| compound | system | theory | remark | log10 of the rate of crossing the barrier in s⁻¹ (from the gas at 1 Torr, per free site, 25 °C) | log10 of the rate of crossing the barrier in s⁻¹ (from the gas at 1 Torr, per free site, 250 °C) | log10 of the rate of crossing the barrier in s⁻¹ (from the gas at 1 Torr, per free site, 600 °C) |
|---|---|---|---|---|---|---|
| α-cristobalite SiO2(101) with 4.9 F per nm² | etch step (*O)SiF3 + Cl(g) → *O• + SiClF3(g) (Cl• breaking the last Si-O back bond, from the Si side; once the site has reacted with 2 HF), 1.63 nm² cell | transition-state theory on rev-vdW-DF2//r2SCAN+rVV10 | r2SCAN+rVV10 missed its lab check on barriers; semilocal DFT tends to lower or remove radicals' barriers; the products lie above the transition state; without the halogen atom's spin-orbit coupling | -11.3 | -4.7 | -1.1 |